Calculated properties

monoclinic Au2Cu5Zn4 (C2/m, No. 12) by r2SCAN -> Im ε_inter at ħω = 3 eV 9.9, Im ε_inter at ħω = 5 eV 4.8
orthorhombic Ge3Ir2Sr3 (Cmcm, No. 63) by r2SCAN -> Im ε_inter at ħω = 3 eV 8.0, Im ε_inter at ħω = 5 eV 6.5
tetragonal Ge2Ni2Sc (P4/nmm, No. 129) by r2SCAN -> Im ε_inter at ħω = 0.5 eV 40, Im ε_inter at ħω = 0.75 eV 28, Im ε_inter at ħω = 1 eV 28, Im ε_inter at ħω = 1.25 eV 19, Im ε_inter at ħω = 1.5 eV 17, Im ε_inter at ħω = 2 eV 15
monoclinic BiCa3P (P2/m, No. 10) by r²SCAN+rVV10 -> Im ε_inter at ħω = 3 eV 10, Im ε_inter at ħω = 5 eV 6.8
monoclinic Ga3Mg9Sr (C2/m, No. 12) by r2SCAN -> Im ε_inter at ħω = 3 eV 7.6, Im ε_inter at ħω = 5 eV 1.8
orthorhombic HfPt6Sc5 (Immm, No. 71) by r2SCAN -> Im ε_inter at ħω = 0.5 eV 21, Im ε_inter at ħω = 0.75 eV 9.1, Im ε_inter at ħω = 1 eV 8.3, Im ε_inter at ħω = 1.25 eV 8.7, Im ε_inter at ħω = 1.5 eV 7.8, Im ε_inter at ħω = 2 eV 6.7
HfTi4Al (Cmmm) by r2SCAN -> Im ε_inter at ħω = 0.5 eV 72, Im ε_inter at ħω = 0.75 eV 53, Im ε_inter at ħω = 1 eV 55, Im ε_inter at ħω = 1.25 eV 40, Im ε_inter at ħω = 1.5 eV 31, Im ε_inter at ħω = 2 eV 21
monoclinic La2RuZn (P2_1/m, No. 11) by r2SCAN -> Im ε_inter at ħω = 3 eV 15, Im ε_inter at ħω = 5 eV 5.6
tetragonal GaSbSn2 (I-42d, No. 122) by r²SCAN+rVV10 -> Im ε_inter at ħω = 3 eV 19, Im ε_inter at ħω = 5 eV 7.5
Sc3Ag2Au (P4/mmm) by r2SCAN -> Im ε_inter at ħω = 3 eV 7.9, Im ε_inter at ħω = 5 eV 6.8
orthorhombic Al4CuLa3 (Pmmn, No. 59) by r2SCAN -> Im ε_inter at ħω = 0.5 eV 50, Im ε_inter at ħω = 0.75 eV 45, Im ε_inter at ħω = 1 eV 36, Im ε_inter at ħω = 1.25 eV 36, Im ε_inter at ħω = 1.5 eV 30, Im ε_inter at ħω = 2 eV 22
orthorhombic CaGa4Sr (Immm, No. 71) by r2SCAN -> Im ε_inter at ħω = 3 eV 14, Im ε_inter at ħω = 5 eV 6.9
CoSnSb (F-43m) by r2SCAN -> Im ε_inter at ħω = 0.5 eV 47, Im ε_inter at ħω = 0.75 eV 32, Im ε_inter at ħω = 1 eV 22, Im ε_inter at ħω = 1.25 eV 16, Im ε_inter at ħω = 1.5 eV 17, Im ε_inter at ħω = 2 eV 17
tetragonal MoNb6Rh (I4/mmm, No. 139) by r2SCAN -> Im ε_inter at ħω = 0.5 eV 91, Im ε_inter at ħω = 0.75 eV 69, Im ε_inter at ħω = 1 eV 61, Im ε_inter at ħω = 1.25 eV 45, Im ε_inter at ħω = 1.5 eV 39, Im ε_inter at ħω = 2 eV 28
HfTiCAs (P-3m1) by r2SCAN -> Im ε_inter at ħω = 3 eV 14, Im ε_inter at ħω = 5 eV 11
rhombohedral Ca2GaPt (R3m, No. 160) by r²SCAN+rVV10 -> Im ε_inter at ħω = 3 eV 3.5, Im ε_inter at ħω = 5 eV 4.4